First-principles data

Al3P2As (space group Imm2) was studied in optB88-vdW (remark: doubtful), where its effective mass of electrons equals 0.33 m_e.
tetragonal AgLaMg$_4$ (space group P4/mmm) (fixed Mg$_4$ScAg cell) was studied in r2SCAN meta-GGA (remark: without LO-TO splitting), where its top zone-centre optical mode equals 287 cm^-1.
Within DFT (PBEsol), B5N4As (space group I-4) is found to have a lowest Γ-point phonon frequency excluding acoustic modes (imaginary reported as negative) of 373.5 cm^-1, an average high-frequency dielectric constant of 6.098, a directionally averaged linear coefficient of thermal expansion (CTE) at 300 K of 2.835 ppm/K, an in-plane (⊥ c) coefficient of linear thermal expansion at 300 K of 2.876 ppm/K, a CTE ∥ c at 300 K of 2.755 ppm/K and a mean Gruneisen parameter ⟨γ⟩ (300 K) of 0.965.
cubic ZrRb$_2$Br$_6$ (space group Fm$\bar{3}$m) (fixed Rb$_2$ZrCl$_6$ cell) was studied in HSE06 hybrid DFT, where its theoretical electronic band gap equals 3.74 eV.